When Ga2NAs in P3m1 is calculated with r²SCAN, the formation energy is -0.2 eV/atom.

When AlTlPAs in P3m1, no. 156 is calculated with PET-OMat-S (machine-learned potential), the B0 is 56 GPa.

We ran GGA-PBEsol on Sn in P6/mmm and found that its electronic density of states near the Fermi level (within about 0.2 eV) is 0.490 states/eV per atom, its average Fermi velocity is 14.21 10⁵ m/s, its Hill-averaged shear modulus GH is 23.32 GPa, its polycrystalline Young's modulus (Hill) is 61.45 GPa, its elastic tensor component C11 is 91.51 GPa and its elastic tensor component C12 is 63.85 GPa. Experimentally, Sn (I41/amd) has a Young's modulus of 49.9 GPa (cast). Experimentally, Sn (tetragonal, I41/amd) has a shear modulus of 18.4 GPa.

When NbTaSe5 in I4mm, no. 107 is calculated with GGA-PBEsol, the volume per atom is 39 Å3/atom.